Computed values

Q: What does RPBE+D4 give for Co-doped Mo(110)/bilayer graphene coincidence interface (interfacial area of 1.12 nm² per solute, 16:22 surface-cell matching, rotated 6.2°, strains of -0.1% and -2.6% applied to the graphene) (remark: the same calculation in r2SCAN missed its lab check; an idealized interface, with no sites tried inside the graphene; its dispersion energy is unsure; its electronic state is unsure)?
A: The Rice-Wang change in the work of separation per solute atom (negative if embrittling) (solute on the graphene fracture surface) is 4.38 eV.

Q: What does r2SCAN give for Al in place of Si at the coincidence-lattice heterointerface of C54 TiSi₂(001) and Ta-terminated WC-type TaN(0001) (a single solute atom per 1.38 nm², 7:19 in-plane cell ratio, misoriented by 4.2°, TaN strained -1.2%/-1.8%, shortest axis taken as a and longest as c) (remark: this method missed its lab check; an idealized interface, with no sites tried inside the TaN; the host has moments that may be an artifact; the conductor would break within itself first)?
A: The Rice-Wang change in the work of separation per solute atom (negative if embrittling) (solute on the TiSi2 fracture surface) is -0.48 eV and the change in the work of separation per area (solute on the TiSi2 fracture surface) is -0.06 J/m².

Task: estimate the PBEsol result for Ge at the Σ13 (314̄0)[0001] STGB in hcp Ru (area per solute atom of 0.83 nm²) (remark: only its sign in r2SCAN was checked against measurements).
Answer: Rice-Wang change in the work of separation per solute atom (negative if embrittling) (solute at its most stable site on either fracture surface) -1.18 eV

Task: estimate the PBEsol result for Mg substituting for Ir at the Σ3 (111)[11̄0] symmetric tilt grain boundary in IrAl with the CsCl structure (area per solute atom of 0.62 nm²) (remark: not checked against measurements; the fracture surfaces are metastable).
Answer: Rice-Wang change in the work of separation per solute atom (negative if embrittling) (solute at its most stable site on either fracture surface) -2.07 eV

Q: What does RPBE give for Al₃Sc (L12, Cu3Au structure type), Σ5 (310)[001] symmetric tilt GB, Ag on Al site (area per solute atom of 1.06 nm²) (remark: not checked against measurements)?
A: The Rice-Wang change in the work of separation per solute atom (negative if embrittling) (solute at its most stable site on either fracture surface) is 0.17 eV.

Task: estimate the RPBE result for a solute Co atom at the coincidence boundary between the (0001) faces of Ru and Ti (1 solute per 1.01 nm², 16:13 surface unit cell match, twist angle 13.9°, Ti strain 2.2% and 2.2%) (remark: the same calculation in r2SCAN missed its lab check; an idealized interface, with no sites tried inside the Ti; the conductor would break within itself first).
Answer: Rice-Wang change in the work of separation per solute atom (negative if embrittling) (solute on the Ti fracture surface) 0.05 eV

Task: estimate the RPBE result for In at the coincidence interface of Mo(110) with TiN(001) (one solute atom per 0.84 nm², matched at 12:10 surface cells, rotated by 26.2°, TiN strained by -1.9% and -4.1%) (remark: the same calculation in r2SCAN missed its lab check; an idealized interface, with no sites tried inside the TiN; the fracture surfaces are metastable).
Answer: Rice-Wang change in the work of separation per solute atom (negative if embrittling) (solute on the Mo fracture surface) -1.97 eV

Task: estimate the RPBE result for W segregant at the N-terminated Cu(111)/WC-type TaN(0001) coincidence interface (areal solute density 1/0.66 nm⁻², commensurate 4:3 surface cells, θ = 30°, ε(TaN) = -0.6%, -0.6%) (remark: the same calculation in r2SCAN missed its lab check; an idealized interface, with no sites tried inside the TaN; the two sides sheared, so it depends on the coverage; the fracture surfaces are metastable).
Answer: Rice-Wang change in the work of separation per solute atom (negative if embrittling) (solute on the TaN fracture surface) 0.22 eV

Q: What does PBEsol give for Hf solute at the Σ9(221)[11̄0] STGB in bcc Mo (area per solute atom of 0.89 nm²) (remark: only its sign in r2SCAN was checked against measurements)?
A: The Rice-Wang change in the work of separation per solute atom (negative if embrittling) (solute at its most stable site on either fracture surface) is 0.35 eV.

Q: What does PBEsol give for C segregant at the N-terminated Ir(111)/WC-type TaN(0001) coincidence interface (areal solute density 1/1.02 nm⁻², commensurate 16:13 surface cells, θ = 13.9°, ε(TaN) = 2.7%, 2.7%) (remark: the same calculation in r2SCAN missed its lab check; an idealized interface, with no sites tried inside the TaN; the fracture surfaces are metastable)?
A: The Rice-Wang change in the work of separation per solute atom (negative if embrittling) (solute on the TaN fracture surface) is 0.37 eV.

Task: estimate the PBEsol result for the Ge_Cu substitutional defect at the (112) symmetric [11̄0]-tilt grain boundary in θ-CuAl₂ (area per solute atom of 0.83 nm²) (remark: not checked against measurements; a lower, rearranged form isn't counted; the fracture surfaces are metastable).
Answer: Rice-Wang change in the work of separation per solute atom (negative if embrittling) (solute at its most stable site on either fracture surface) -1.10 eV

Task: estimate the r2SCAN result for Cr at the Σ3 (111)[1-10] symmetric tilt grain boundary in fcc Cu (one solute atom per 0.66 nm²) (remark: only its sign was checked against measurements).
Answer: Rice-Wang change in the work of separation per solute atom (negative if embrittling) (solute at its most stable site on either fracture surface) -0.14 eV and change in the work of separation per area (solute at its most stable site on either fracture surface) -0.03 J/m²